Computed values

CoAl3 (Pm-3m), (111) surface plane, 8.7 Å thick film by PBE (remark: doubtful: it includes the strain energy of another functional's geometry) → surface energy γ 0.8 J m⁻²
galena (PbS) (Fm-3m), (001) surface, 14.7 Å film by PBEsol → surface energy γ 0.3 J m⁻²
CdZnS2 (P3m1), (11-20) surface plane, 7.9 Å thick film by Stillinger-Weber (force field) → surface energy γ 1.0 J m⁻²
Ga5P4Sb (Imm2), (100) surface plane, 6.0 Å thick film by PBE → surface energy γ 0.7 J m⁻²